Computed values

At the r2SCAN+rVV10 level, P incorporated on the Pb sublattice (P_Pb) in rock-salt PbS shows a Bader charge of the P atom in charge state +1 of 0.87 e.